Computed values

We ran transition-state theory on optB88-vdW//r2SCAN+rVV10 on the reaction [C7H7N]H* + HfCl4 → [C7H7N]HfCl3* + HCl at a full inhibitor layer of p-toluidine (bound by toluidine → C7H8N* + ½ H2; 2.0 per nm²) on bare W(110) (1.48 nm² cell, gas at 10 Pa) (remark: not checked against measurements; with estimated vibrations) and found that its log10 of the net rate per site in s⁻¹ at 150 °C, ignoring competing reactions is -7.6, its log10 of the net rate per site in s⁻¹ at 250 °C, ignoring competing reactions is -5.7 and its log10 of the net rate per site in s⁻¹ at 350 °C, ignoring competing reactions is -5.0.
We ran transition-state theory on r2SCAN+rVV10 on the reaction [C5H7O2]* + Ti(NMe2)4 → NMe2* + [C5H7O2]Ti(NMe2)3 (Ti(NMe2)4 = tetrakis(dimethylamido)titanium) at a full inhibitor layer of acetylacetone (enol) (bound by Hacac + NH2* → C5H7O2* + NH3; 3.4 per nm²), less one molecule per cell, on amorphous Si3N4 with 4.3 NH2 and 4.3 NH per nm² (1.16 nm² cell, gas at 10 Pa) (remark: not checked against measurements; from a constrained structure, not a true saddle; its edge-sharing tetrahedra may be unusually reactive; one patch of a glass that a learned potential made; the final products' energy is unknown; the slab has a lower form; with estimated vibrations) and found that its log10 of the net rate per site in s⁻¹ at 150 °C, ignoring competing reactions is -42.7, its log10 of the net rate per site in s⁻¹ at 250 °C, ignoring competing reactions is -35.4 and its log10 of the net rate per site in s⁻¹ at 350 °C, ignoring competing reactions is -30.3.
When the reaction HfCp2Cl2 → Hf(C5H5)2Cl* + Cl* (HfCp2Cl2 = dichlorobis(cyclopentadienyl)hafnium) at a full inhibitor layer of acetic acid (bound by AcOH → C2H3O2* + ½ H2; 7.6 per nm²), less one molecule per cell, on Ru(0001) (clean surface) (at a gas pressure of 10 Pa, in a 1.57 nm² simulation cell) is calculated with transition-state theory on optB88-vdW//r2SCAN+rVV10 (remark: not checked against measurements; a product has no bond to the surface, and might desorb; an unconfirmed saddle; the product can fall back, so it assumes a further step that takes 1 s; with estimated vibrations), the log10 of the net rate per site in s⁻¹ at 150 °C, ignoring competing reactions is -16.3, the log10 of the net rate per site in s⁻¹ at 250 °C, ignoring competing reactions is -13.7 and the log10 of the net rate per site in s⁻¹ at 350 °C, ignoring competing reactions is -13.3.
When the reaction CHO2* + H2 → HCOOH + H* at a full inhibitor layer of HCOOH (bound by HCOOH + OH* → CHO2* + H2O; 4.5 per nm²) on amorphous Al2O3 with 7.2 OH per 100 Å² of surface (at a gas pressure of 10 Pa, in a 1.11 nm² simulation cell) is calculated with transition-state theory on r2SCAN+rVV10 (remark: this method missed its lab check on layers' densities and losses; one patch of a glass that a learned potential made; the loss may only thin the layer; the slab has a lower form), the log10 of the net rate per site in s⁻¹ at 150 °C, ignoring competing reactions is -20.1, the log10 of the net rate per site in s⁻¹ at 250 °C, ignoring competing reactions is -14.8, the log10 of the net rate per site in s⁻¹ at 350 °C, ignoring competing reactions is -11.2 and the log10 of the net rate per site in s⁻¹ at 450 °C, ignoring competing reactions is -8.7.